Simulation summary

| Compound | Space group | System | Method | Remark | Result |
|---|---|---|---|---|---|
| LaNiAuSi2 | I-4m2 | 197Au Mössbauer spectrum | r²SCAN | - | Mössbauer quadrupole splitting of gold -0.41 mm/s; electric field gradient V_zz at Au -3.87 ×10²¹ V/m²; EFG asymmetry parameter η at the Au site 0.00 |
| tetragonal PtIrCaSi2 | I-4m2, tetragonal | 193Ir Mössbauer parameters | r²SCAN | - | Mössbauer quadrupole splitting of iridium -1.78 mm/s; electric field gradient V_zz at Ir -11.5 ×10²¹ V/m²; EFG asymmetry parameter η at the Ir site 0.00 |
| tetragonal HgPd4LiP | P4/mmm, tetragonal | - | r²SCAN | - | electric field gradient V_zz at Hg -15.8 ×10²¹ V/m²; EFG asymmetry parameter η at the Hg site 0.00; magnitude of the Hg quadrupole coupling constant 148 MHz; highest nuclear quadrupole resonance frequency of mercury 73.8 MHz |
| monoclinic VNaO2F2 | P2_1, monoclinic | Cl-for-O substitution (Cl_O), 2a (0.22, 0.04, 0.56), allowed μ_i giving the lowest defect ΔH_f | r²SCAN with HSE06 band edges | further charges may be stable | defect formation energy with E_F halfway between the VBM and CBM 0.07 eV |